{"compound": "non-crystalline Ga-Zn oxide of metal composition Ga:Zn = 1:5", "system": "Zn atom (neighbours O at 1.96, 2.03, 2.04 and 2.07 Å; nearest metal Zn at 3.05 Å; 2.4 Å from the defect) at interstitial H (charge +1; as a hydroxyl; nearest metals Zn at 2.4 Å, Zn at 2.4 Å, Zn at 2.6 Å, Zn at 2.8 Å and Zn at 2.8 Å)", "method": "DFT (r2SCAN)", "remark": "not checked against measurements; a learned potential made the glass; includes a lasting rearrangement of the glass; without the cell's charged background, about 0.2 eV higher per unit of positive charge; with the core hole its sign may differ", "Zn 1s XPS binding energy shift (initial-state approximation) referenced to the mean of all Zn sites in the defect-free film [eV]": 0.43, "ΔEB(Zn 1s, initial state) with respect to the same site in the defect-free cell [eV]": 0.24}
{"compound": "amorphous multicomponent oxide with In, Ga and Zn cations in a mole ratio of 1:3:6", "system": "Zn atom (bonded to 4 O; 3.75 Å from the defect) at an O vacancy (charge +2; the missing O was bonded to 1 In, 2 Ga and 1 Zn; nearest metals Zn at 2.3 Å, In at 2.6 Å, Ga at 2.8 Å, Ga at 2.9 Å and Ga at 3.1 Å)", "method": "DFT (r2SCAN)", "remark": "not checked against measurements; a learned potential made the glass; without the cell's charged background, about 0.2 eV higher per unit of positive charge; with the core hole its sign may differ", "Zn 1s XPS binding energy shift (initial-state approximation) referenced to the mean of all Zn sites in the defect-free film [eV]": 0.31, "ΔEB(Zn 1s, initial state) with respect to the same site in the defect-free cell [eV]": 0.08}
{"compound": "amorphous multicomponent oxide with In, Ga and Zn cations in a mole ratio of 1:1:4", "system": "Zn atom (bonded to 4 O; 3.66 Å from the defect) at an O vacancy (charge 0; the missing O was bonded to 1 Ga and 2 Zn; nearest metals Zn at 1.5 Å, Ga at 1.6 Å, Zn at 1.8 Å, Zn at 3.4 Å and In at 3.6 Å)", "method": "DFT (r2SCAN)", "remark": "not checked against measurements; a learned potential made the glass; with the core hole its sign may differ", "Zn 1s XPS binding energy shift (initial-state approximation) referenced to the mean of all Zn sites in the defect-free film [eV]": -0.39, "ΔEB(Zn 1s, initial state) with respect to the same site in the defect-free cell [eV]": 0.01}
{"compound": "amorphous multicomponent oxide with In, Ga and Zn cations in a mole ratio of 2:1:2", "system": "Zn atom (bonded to 4 O; 3.73 Å from the defect) at interstitial H (charge +1; as a hydroxyl; nearest metals Zn at 2.4 Å, Zn at 2.5 Å, In at 2.8 Å, Ga at 3.0 Å and In at 3.1 Å)", "method": "DFT (r2SCAN)", "remark": "not checked against measurements; a learned potential made the glass; without the cell's charged background, about 0.2 eV higher per unit of positive charge; with the core hole its sign may differ", "Zn 1s XPS binding energy shift (initial-state approximation) referenced to the mean of all Zn sites in the defect-free film [eV]": 0.32, "ΔEB(Zn 1s, initial state) with respect to the same site in the defect-free cell [eV]": 0.04}
{"compound": "non-crystalline In-Zn oxide of metal composition In:Zn = 1:3", "system": "Zn atom (bonded to 4 O; 3.37 Å from the defect) at an O vacancy holding one H (charge -1; as H on metal; the missing O was bonded to 1 In and 3 Zn; nearest metals In at 1.4 Å, Zn at 1.8 Å, Zn at 2.1 Å, Zn at 2.7 Å and Zn at 3.3 Å)", "method": "DFT (r2SCAN)", "remark": "not checked against measurements; a learned potential made the glass; it may ionize in a larger cell; metals trap two of the electrons, and in HSE06 such forms are almost never as stable as charge +1; without the cell's charged background, about 0.2 eV higher per unit of positive charge; with the core hole its sign may differ", "Zn 1s XPS binding energy shift (initial-state approximation) referenced to the mean of all Zn sites in the defect-free film [eV]": -0.09, "ΔEB(Zn 1s, initial state) with respect to the same site in the defect-free cell [eV]": 0.11}
{"compound": "a-InGaZnO₄ cooled at a rate of 3 × 10¹² K/s", "system": "Zn atom (bonded to 4 O; 2.37 Å from the defect) at interstitial H (charge +1; as a hydroxyl; nearest metals Zn at 2.4 Å, Zn at 2.4 Å, In at 2.6 Å, Zn at 2.7 Å and In at 2.9 Å)", "method": "DFT (r2SCAN)", "remark": "not checked against measurements; a learned potential made the glass; without the cell's charged background, about 0.2 eV higher per unit of positive charge; with the core hole its sign may differ", "Zn 1s XPS binding energy shift (initial-state approximation) referenced to the mean of all Zn sites in the defect-free film [eV]": -0.43, "ΔEB(Zn 1s, initial state) with respect to the same site in the defect-free cell [eV]": 0.20}
{"compound": "amorphous multicomponent oxide with In, Ga and Zn cations in a mole ratio of 1:1:2", "system": "Zn atom (bonded to 4 O; 3.01 Å from the defect) at an O vacancy holding one H (charge -1; as H on metal; the missing O was bonded to 2 Ga and 1 Zn; nearest metals Ga at 1.6 Å, Zn at 2.0 Å, In at 3.0 Å, Zn at 3.2 Å and Zn at 3.4 Å)", "method": "DFT (r2SCAN)", "remark": "not checked against measurements; a learned potential made the glass; it may ionize in a larger cell; metals trap two of the electrons, and in HSE06 such forms are almost never as stable as charge +1; includes a lasting rearrangement of the glass; without the cell's charged background, about 0.2 eV higher per unit of positive charge; with the core hole its sign may differ", "Zn 1s XPS binding energy shift (initial-state approximation) referenced to the mean of all Zn sites in the defect-free film [eV]": 0.08, "ΔEB(Zn 1s, initial state) with respect to the same site in the defect-free cell [eV]": 0.09}
{"compound": "amorphous multicomponent oxide with In, Ga and Zn cations in a mole ratio of 5:1:3", "system": "Zn atom (bonded to 3 O and 1 H; to 4 O without the defect; 1.78 Å from the defect) at an O vacancy holding one H (charge -1; as H on metal; the missing O was bonded to 1 Ga and 2 Zn; nearest metals In at 1.6 Å, In at 1.8 Å, Zn at 1.9 Å, Zn at 3.5 Å and In at 3.6 Å)", "method": "DFT (r2SCAN)", "remark": "not checked against measurements; a learned potential made the glass; it may ionize in a larger cell; metals trap two of the electrons, and in HSE06 such forms are almost never as stable as charge +1; without the cell's charged background, about 0.2 eV higher per unit of positive charge; with the core hole its sign may differ", "Zn 1s XPS binding energy shift (initial-state approximation) referenced to the mean of all Zn sites in the defect-free film [eV]": 0.60, "ΔEB(Zn 1s, initial state) with respect to the same site in the defect-free cell [eV]": 0.75}
{"compound": "amorphous multicomponent oxide with In, Ga and Zn cations in a mole ratio of 1:3:2", "system": "Zn atom (neighbours O at 1.96, 2.00 and 2.00 Å; H at 1.69 and 2.07 Å; nearest metal Ga at 2.94 Å; 1.69 Å from the defect) at an O vacancy holding two H (charge 0; as two H on metals; the missing O was bonded to 1 In, 1 Ga and 2 Zn; nearest metals Zn at 1.7 Å, Ga at 1.9 Å, Zn at 2.3 Å, In at 2.4 Å and Zn at 3.5 Å)", "method": "DFT (r2SCAN)", "remark": "not checked against measurements; a learned potential made the glass; with the core hole its sign may differ", "Zn 1s XPS binding energy shift (initial-state approximation) referenced to the mean of all Zn sites in the defect-free film [eV]": 0.43, "ΔEB(Zn 1s, initial state) with respect to the same site in the defect-free cell [eV]": 0.67}
{"compound": "amorphous In-Ga-Zn oxide (In:Ga:Zn = 3:1:2)", "system": "Zn atom (neighbours O at 1.93, 1.98 and 2.01 Å; H at 1.68 Å; nearest metal In at 2.98 Å; 1.68 Å from the defect) at interstitial H (charge -1; as H on metal; nearest metals Zn at 1.7 Å, In at 1.9 Å, Ga at 2.4 Å, Zn at 3.2 Å and In at 3.3 Å)", "method": "DFT (r2SCAN)", "remark": "not checked against measurements; a learned potential made the glass; usually not the lowest form at this charge; without the cell's charged background, about 0.2 eV higher per unit of positive charge; with the core hole its sign may differ", "Zn 1s XPS binding energy shift (initial-state approximation) referenced to the mean of all Zn sites in the defect-free film [eV]": 0.21, "ΔEB(Zn 1s, initial state) with respect to the same site in the defect-free cell [eV]": 0.15}
{"compound": "amorphous multicomponent oxide with In, Ga and Zn cations in a mole ratio of 2:1:1", "system": "Zn atom (bonded to 4 O and 1 H; to 4 O without the defect; 1.87 Å from the defect) at interstitial H (charge -1; as H on metal; nearest metals In at 1.8 Å, Zn at 1.9 Å, Zn at 1.9 Å, Zn at 2.3 Å and Ga at 3.2 Å)", "method": "DFT (r2SCAN)", "remark": "not checked against measurements; a learned potential made the glass; usually not the lowest form at this charge; without the cell's charged background, about 0.2 eV higher per unit of positive charge; with the core hole its sign may differ", "Zn 1s XPS binding energy shift (initial-state approximation) referenced to the mean of all Zn sites in the defect-free film [eV]": -0.11, "ΔEB(Zn 1s, initial state) with respect to the same site in the defect-free cell [eV]": -0.12}
{"compound": "amorphous In-Ga-Zn oxide (In:Ga:Zn = 1:2:1)", "system": "Zn atom (bonded to 4 O; to 5 O without the defect; 2.17 Å from the defect) at an O vacancy (charge +2; the missing O was bonded to 2 Ga and 1 Zn; nearest metals Zn at 2.2 Å, Ga at 2.3 Å, Ga at 2.6 Å, Zn at 3.3 Å and Zn at 3.5 Å)", "method": "DFT (r2SCAN)", "remark": "not checked against measurements; a learned potential made the glass; without the cell's charged background, about 0.2 eV higher per unit of positive charge; with the core hole its sign may differ", "Zn 1s XPS binding energy shift (initial-state approximation) referenced to the mean of all Zn sites in the defect-free film [eV]": 0.54, "ΔEB(Zn 1s, initial state) with respect to the same site in the defect-free cell [eV]": 0.90}
{"compound": "non-crystalline Ga-Zn oxide of metal composition Ga:Zn = 5:1", "system": "Zn atom (bonded to 4 O; 3.59 Å from the defect) at an O vacancy (charge +2; the missing O was bonded to 3 Ga; nearest metals Ga at 2.3 Å, Ga at 2.3 Å, Ga at 2.6 Å, Ga at 2.8 Å and Ga at 3.5 Å)", "method": "DFT (r2SCAN)", "remark": "not checked against measurements; a learned potential made the glass; without the cell's charged background, about 0.2 eV higher per unit of positive charge; with the core hole its sign may differ", "Zn 1s XPS binding energy shift (initial-state approximation) referenced to the mean of all Zn sites in the defect-free film [eV]": 0.36, "ΔEB(Zn 1s, initial state) with respect to the same site in the defect-free cell [eV]": 0.09}
{"compound": "non-crystalline In-Zn oxide of metal composition In:Zn = 1:2", "system": "Zn atom (bonded to 4 O; 3.46 Å from the defect) at an O vacancy (charge +2; the missing O was bonded to 4 In; nearest metals In at 2.1 Å, In at 2.2 Å, In at 2.4 Å, In at 2.8 Å and Zn at 3.0 Å)", "method": "DFT (r2SCAN)", "remark": "not checked against measurements; a learned potential made the glass; includes a lasting rearrangement of the glass; without the cell's charged background, about 0.2 eV higher per unit of positive charge; with the core hole its sign may differ", "Zn 1s XPS binding energy shift (initial-state approximation) referenced to the mean of all Zn sites in the defect-free film [eV]": 0.12, "ΔEB(Zn 1s, initial state) with respect to the same site in the defect-free cell [eV]": 0.25}
{"compound": "non-crystalline In-Zn oxide of metal composition In:Zn = 1:5", "system": "Zn atom (bonded to 4 O; 3.07 Å from the defect) at an O vacancy holding two H (charge 0; as two H on metals; the missing O was bonded to 1 In and 3 Zn; nearest metals Zn at 2.0 Å, Zn at 2.1 Å, In at 2.4 Å, Zn at 2.6 Å and Zn at 2.6 Å)", "method": "DFT (r2SCAN)", "remark": "not checked against measurements; a learned potential made the glass; with the core hole its sign may differ", "Zn 1s XPS binding energy shift (initial-state approximation) referenced to the mean of all Zn sites in the defect-free film [eV]": 0.14, "ΔEB(Zn 1s, initial state) with respect to the same site in the defect-free cell [eV]": -0.01}
{"compound": "non-crystalline In-Zn oxide of metal composition In:Zn = 1:1", "system": "Zn atom (bonded to 4 O; 2.66 Å from the defect) at interstitial H (charge +1; as a hydroxyl; nearest metals Zn at 2.5 Å, Zn at 2.6 Å, Zn at 2.6 Å, Zn at 2.7 Å and Zn at 2.7 Å)", "method": "DFT (r2SCAN)", "remark": "not checked against measurements; a learned potential made the glass; the structure isn't a minimum in HSE06; includes a lasting rearrangement of the glass; without the cell's charged background, about 0.2 eV higher per unit of positive charge; with the core hole its sign may differ", "Zn 1s XPS binding energy shift (initial-state approximation) referenced to the mean of all Zn sites in the defect-free film [eV]": 0.48, "ΔEB(Zn 1s, initial state) with respect to the same site in the defect-free cell [eV]": 0.26}